Calculated properties

* bare Si(111), with adatoms and rest atoms (2×2), etch step CF3I(g) → CF3 (on 1 Si) + I (on 1 Si) (CF3I breaking its C-I bond), 1.54 nm² cell: transition-state theory on rev-vdW-DF2//r2SCAN+rVV10 (remark: not checked against measurements) log10 of the rate of crossing the barrier in s⁻¹ (from the gas at 1 Torr, per free site, 250 °C) 4.1, log10 of the rate of crossing the barrier in s⁻¹ (from the gas at 1 Torr, per free site, 600 °C) 3.4, log10 of the rate constant of crossing the barrier in s⁻¹ (from the adsorbed state, 25 °C) 8.3, log10 of the rate constant of crossing the barrier in s⁻¹ (from the adsorbed state, 250 °C) 10.2, log10 of the rate constant of crossing the barrier in s⁻¹ (from the adsorbed state, 600 °C) 11.2